Calculations on monoclinic LaAgSn2Se4 in P2/m with HSE06 yield a computed least direct gap of 1.24 eV, a computed band gap with spin-orbit coupling of 1.02 eV and a computed least direct gap with spin-orbit coupling of 1.19 eV.
Calculations on orthorhombic YCuGa in Pnma with r2SCAN yield a formation energy of -0.58 eV/atom.
With r²SCAN+U, we obtain for tetragonal Cr2MoO6 in P42/mnm a bulk over shear modulus of 2.07, a longitudinal sound speed of 8.39 km/s, a transverse sound speed of 4.55 km/s, a mean sound speed of 5.07 km/s, a Debye temperature of 693 K and a minimum lattice thermal conductivity of 2.1 W/(m K).
Calculations on monoclinic Pt6Cu5In in P2/m with r2SCAN yield an absorption of a small sphere in water (400 to 700 nm) of 17 μm²/μm³ and an absorption of a small sphere in water (700 to 1350 nm) of 4.7 μm²/μm³.